Computed values

PET-OMAD-S (machine-learned potential) run on D022 NbAl₃ (I4/mmm, no. 139) finished: atomic volume = 15.7 Å3/atom
hybrid DFT (HSE06) run on chalcopyrite AgGaS₂ (I-42d, no. 122), under biaxial strain of -1.5% in the (110) plane finished: unit-cell edge length a = 5.767 angstrom, lattice parameter c = 10.31 angstrom, mass density = 4.686 g cm⁻³, average nearest-neighbour interatomic distance = 2.345 angstrom, shortest Ag nearest-neighbour distance = 2.547 angstrom, longest Ag bond length in the first coordination shell = 2.567 angstrom; vs lab value: unstrained AgGaS2 (chalcopyrite, I-42d): a = 5.75 Å (300 K), density = 4.72 g/cm³ (X-ray)
PBEsol+DMFT run on Y2RhAuAl4 (Amm2) finished: largest screened d-shell local moment in the paramagnetic phase = 0.022 Bohr magnetons, largest equal-time local magnetic moment of any d shell = 1.140 Bohr magnetons, quasiparticle mass enhancement = 1.010
DFT (r2SCAN) run on CsRbTe (P4/nmm), +1.5% biaxial strain in the (001) plane finished: static εr = 5.9
DFT (r2SCAN) run on Mo5 Nb1 (P4/mmm, no. 123) finished: room-temperature resistivity = 5.5 μΩ cm
DFT (r2SCAN) run on Al1 As6 Ga5 (C222, no. 21) finished: hole effective mass (harmonic mean over directions) = 0.146 m₀
MACE-MPA-0 (machine-learned potential) run on Cr1 Ru1 Ta2 (Fm-3m, no. 225) finished: atomic volume = 15.4 Å3/atom
PET-OMAD-S (machine-learned potential) run on Ba1 Cu2 (Fd-3m, no. 227) (remark: without LO-TO splitting) finished: ω_max(Γ) = 124 cm⁻¹
DFT (PBEsol) run on Al1 Ga3 S2 Te4 (P1, no. 1) finished: formation energy = -0.44 eV per atom
HISS+SOC run on Cd1 S1 Se2 Te1 Zn3 (Amm2, no. 38) finished: calculated bandgap = 1.17 eV
hybrid DFT (HSE06) run on Al2 As5 B1 Ga1 In1 (Cm, no. 8) finished: minimum optical phonon frequency ω_min at the Γ point (imaginary modes negative) = 56.22 cm⁻¹
rVV10 run on Mo1 S2 Se6 W3 (P3m1, no. 156), under biaxial strain of +0.75% in the (0001) plane finished: strain energy = 1.566 meV/atom, mean in-plane normal stress in the tension-positive convention = 1.603 GPa
PET-OMat-S (machine-learned potential) run on Bi1 Cr1 O3 (R-3c, no. 167) (remark: not the ground state; without LO-TO splitting) finished: ω_max(Γ) = 664 cm⁻¹
PET-OMat-S (machine-learned potential) run on B2 O4 Zn1 (C2/c, no. 15) finished: GH = 41.25 GPa, Young's modulus E in the Hill approximation = 106.6 GPa, ν (Hill average) = 0.292, polycrystalline longitudinal elastic wave velocity vl = 5.778 km s⁻¹, shear sound speed (polycrystalline) = 3.132 km s⁻¹, θD from elastic constants = 509.5 K
hybrid DFT (HSE06) run on WTiSn2S8 (C2/m) finished: formation energy = -0.62 eV per atom
hybrid DFT (HSE06) run on Bi1 Rb2 Te4 Y1 (P2/m, no. 10) finished: calculated bandgap = 2.17 eV